Within DFT-r2SCAN, V2Nb3CN4 in Amm2 is found to have a formation energy of -1.10 eV/atom. palladium diselenide (PdSe2) in Pbca was studied in DFT (LDA), where its formation energy equals -0.31 eV/atom. Cd2PbSSe2 in P-3m1 was studied in DFT-r2SCAN, where its formation energy equals -0.67 eV/atom. Within PET-MAD-S 1.6+D3(BJ) (machine-learned potential), Sb2Te3 in R-3m is found to have a formation energy of -0.16 eV/atom. In the lab, it shows a formation enthalpy of -56.5 kJ/mol (rhombohedral, 298 K). Within DFT-PBEsol, In8Co2AuAg in P422 is found to have a formation energy of -0.02 eV/atom. Within DFT-PBEsol, HfWVC3 in P3m1 (remark: doubtful: it includes the strain energy of another functional's geometry) is found to have a formation energy of -0.45 eV/atom. Within DFT-PBE, In2NSb in P3m1 (remark: doubtful: it includes the strain energy of another functional's geometry) is found to have a formation energy of 0.21 eV/atom. Within DFT (LDA), CrCo3Tl2Se4 in P-4m2 (remark: doubtful: it includes the strain energy of another functional's geometry) is found to have a formation energy of -0.14 eV/atom. Within PET-MAD-S 1.6 (machine-learned potential), CuNaF2 in P4/mmm is found to have a formation energy of -1.97 eV/atom. Within revPBE+D3(BJ), alpha-quartz SiO2 in P3121 (remark: doubtful: it includes the strain energy of another functional's geometry) is found to have a formation energy of -2.74 eV/atom. When it is measured, the formation enthalpy is -217.5 kcal/mol (quartz, 298 K). Within DFT (LDA), AlBNP in P3m1 is found to have a formation energy of -0.52 eV/atom. Within revTPSS, CoAuSi2 in Pmn21 (remark: doubtful: it includes the strain energy of another functional's geometry) is found to have a formation energy of -0.16 eV/atom.